Simulation summary

SiC (P63mc), W migration by the interstitial mechanism, 4H, charge 0 / DFT-r2SCAN / ΔEm for migration in the (0 0 1) plane: 2.94 eV / 3D migration energy Em (upper bound): 3.77 eV
RbCl (rubidium chloride), rubidium vacancy (V_Rb) diffusion, rock-salt, 1- charge state / DFT-HSE06 / single-hop diffusion barrier at the shortest hop distance of 4.68 Å: 0.63 eV
CdTe (cadmium telluride), P_i migration, 1- charge state / CCSD(T) embedded in RPA+ (remark: In r2SCAN, at the highest saddle, a mostly filled level lies 0.28 eV above the host's conduction edge, so with that method's gap the defect may not hold this charge there; this method missed its lab check) / 3D migration barrier: 0.61 eV
HfO2, Sr migration by the vacancy mechanism, monoclinic, on Hf's site, paired with a vacancy of Hf, charge -6 / RPA+ on r²SCAN's orbitals (remark: The guest and the vacancy have formal charges of one sign, so they may repel, and be kept together only by the definition; this method missed its lab check) / ΔEm for migration in the (1 0 0) plane: 3.44 eV
ZnTe (zinc telluride), B_i migration, 1- charge state / DFT-r2SCAN / 3D migration barrier: 0.68 eV
WSe2 (tungsten selenide) (P63/mmc, #194), Zn_i migration, bulk 2H, neutral charge state / DFT-r2SCAN / ΔEm for migration in the (0 0 1) plane: 1.10 eV / 3D migration energy Em (upper bound): 3.77 eV
B1 N1 (P63/mmc, #194), Ni_i migration, hexagonal, neutral charge state / DFT-HSE06 / ΔEm for migration in the (0 0 1) plane: 0.01 eV
ZnS (zinc sulfide), Sb_i migration, zinc-blende, 1- charge state / DFT-r2SCAN (remark: In r2SCAN a form with the displaced host atom further from the guest, or the host further rearranged, lies up to 0.2 eV below the lowest compact form; this method missed its lab check) / 3D migration barrier: 0.47 eV
Al8 As7 Sb1 (F-43m, #216), aluminum vacancy (V_Al) diffusion, ion charge: 3, path: the easiest / HSE06 on a learned potential's paths / Em: 2.01 eV
GaSb (gallium antimonide), La_i migration, 3+ charge state / DFT-r2SCAN / 3D migration barrier: 1.85 eV
zircon-type YVO4, yttrium vacancy (v_Y) diffusion, ion charge: 3, path: the easiest / HSE06 on a learned potential's paths / Em: 2.40 eV
Ga2O3 (gallium oxide), N_i migration, β-phase, 3+ charge state / CCSD(T) embedded in RPA+ (remark: this method missed its lab check) / diffusion barrier along [0 1 0]: 0.66 eV
InP (indium phosphide), vacancy-mediated sulfur diffusion on the phosphorus sublattice, neutral charge state / DFT-r2SCAN (remark: this method missed its lab check) / 3D migration barrier: 2.12 eV
La2O3 (lanthanum oxide) (P-3m1, #164), As_i migration, hexagonal, 1- charge state / DFT-r2SCAN (remark: The lowest form's or the saddle's largest moves, in the smaller cell and then in HSE06, add up to over 0.8 Å, so HSE06's value is less sure) / ΔEm for migration in the (0 0 1) plane: 0.44 eV / 3D migration energy Em (upper bound): 1.21 eV
ZrO2 (P21/c), Ga migration by the interstitial mechanism, monoclinic, charge +3 / DFT-HSE06 / ΔEm for migration in the (1 0 0) plane: 2.28 eV
MgO (Fm-3m), C migration by the vacancy mechanism, rock-salt, on O's site, paired with a vacancy of O, charge -2 / DFT-r2SCAN / 3D migration barrier: 4.68 eV / energy at the top of the highest solute-atom jump: 4.68 eV